First-principles data

At the r2SCAN molecular dynamics level, the recoil ejection of Cl from the surface of single layer of MoS2, modified by S→Cl substitution at 1.4 per nm² (single trajectory, topmost Cl bonded to 3 Mo atoms of the slab and given 3.066 eV of kinetic energy along the outward normal, 1.40 nm² supercell, T = 0 K) (remark: the fragment may still share charge with the slab where its flight was stopped) shows a Cl rise (t = 14.46 fs) of 0.57 Å, a Cl rise (t = 27.32 fs) of 1.01 Å, a Cl rise (t = 44.92 fs) of 1.54 Å, a Cl rise (t = 65.51 fs) of 2.07 Å, a Cl rise (t = 85.65 fs) of 2.51 Å and a Cl rise (t = 115.37 fs) of 3.07 Å.